First-principles data

Within r2SCAN, an ordered alloy with Pd substituting for 1 of 16 Ru atoms in Ru [P63/mmc, #194] (charge-neutral Ru15Pd cell with P-6m2 symmetry, under [0001] uniaxial tensile stress, remaining stresses zero) (remark: run without spin, though a magnetic state lies lower at the highest stress) is found to have a bond length d of the most stretched Ru–Ru pair at a tensile strain of 0% of 2.645 angstrom, a bond length d of the most stretched Ru–Ru pair at a tensile strain of 1% of 2.659 angstrom, a bond length d of the most stretched Ru–Ru pair at a tensile strain of 2.5% of 2.682 angstrom, a bond length d of the most stretched Ru–Ru pair at a tensile strain of 5% of 2.722 angstrom, a bond length d of the most stretched Ru–Ru pair at a tensile strain of 7.5% of 2.779 angstrom and a bond length d of the most stretched Ru–Ru pair at a tensile strain of 8.8% of 2.846 angstrom.